4-layer stack of BN in Ab Ca Ac Ca stacking, stacking listed bottom to top, anions in uppercase by r2SCAN+rVV10 -> separation of the closest atomic planes of layers 1 and 2 (numbered bottom to top) 3.275 Å, separation of the closest atomic planes of layers 2 and 3 (numbered bottom to top) 3.272 Å, separation of the closest atomic planes of layers 3 and 4 (numbered bottom to top) 3.286 Å
Ir (space group Fm-3m), carbon interstitial migration by DFT-r2SCAN (remark: this method missed its lab check on diffusivities) -> migration barrier for 3D diffusion without ZPE correction 1.55 eV, zero-point-corrected energy barrier to three-dimensional migration 1.54 eV
reaction CCN* → CN* + C* on Si-terminated C54-TiSi₂(111) by optB88-vdW//rev-vdW-DF2 (remark: not checked against measurements; the surface itself rearranges) -> ΔE_rxn (species adsorbed separately) 0.47 eV
(2×1)-reconstructed Si(100) carrying one H on every dimer atom, etch step (*Ge)(*Si)(*SiH)SiH + F2(g) → (*Ge)(*SiH)SiHF + *SiF (F2 breaking the Si-Si back bond; Ge in place of one of the site's Si neighbours), 1.18 nm^2 surface supercell by ωB97M-V//r2SCAN+rVV10 (remark: not checked against measurements) -> product energy with respect to the separated reactants -7.07 eV
amorphous indium-gallium oxide (3:1 In:Ga), O atom (neighbours Ga at 1.86 Å (which has 4 O), Ga at 1.88 Å (4 O), In at 2.43 Å (6 O)), no defects, quench #2, broadening = 1 eV, energy calibrated to expt. ZnO peak by LAK with a full core hole on r2SCAN geometries (remark: not checked against measurements; a learned potential made the glass) -> O K-edge absorption cross section at the 1st of 2 peaks 1.13 Mb, oxygen K-edge photoabsorption cross section at peak 2 of 2 0.61 Mb
monoclinic HfO2 (space group P21/c), F on O's site next to interstitial N, charge +1, spin 1/2, on the O site with 3 Hf at a mean 2.08 Å, about C1 symmetry, nucleus: Hf with 6 O at 2.11 to 2.21 Å, 1 N at 2.20 Å and 1 F at 2.26 Å, 2.2 Å from the atom with the most spin by DFT-HSE06 (remark: this charge is never the stable one; the isotropic part lacks core polarization) -> hafnium-177 hyperfine interaction tensor eigenvalue closest to zero -11.7 MHz, intermediate-magnitude principal value of the ¹⁷⁷Hf hyperfine tensor -13.2 MHz, principal component of A(¹⁷⁷Hf) with the largest absolute value -13.7 MHz
wurtzite-structure (B4) CoO(0001) with 5.7 bridging OH per nm², standing in for the native oxide of cobalt, reaction O-H* + Ru(EtCp)2 → O-Ru(EtCp)* + EtCpH (Ru(EtCp)2 = bis(ethylcyclopentadienyl)ruthenium) at a full inhibitor layer of acetylacetone (enol) (bound by Hacac + OH* → C5H7O2* + H2O; 2.8 per nm²), simulation cell cross-section 1.40 nm² by HSE06-D3(BJ)//r2SCAN+rVV10 (remark: not checked against measurements; a higher saddle may lie on the way; an unconfirmed saddle; other bonds change too) -> ΔE‡ relative to the separated reactants 3.96 eV, ΔE‡ (from the adsorbed state) 4.71 eV, shift of the transition-state energy by the inhibitor, inhibited less uninhibited surface, each at its best site 2.79 eV
gaseous [La(SMe)3]2 by PBE0-D3(BJ) -> shortest La-S distance, centre to ligand 2.680 Å, r_max(La–S), central atom to ligand 2.912 Å, intrinsic atomic orbital partial charge on the central lanthanum 0.86 e, Bader charge of the central La atom 1.91 e, M···M distance (M = central atom) 3.477 Å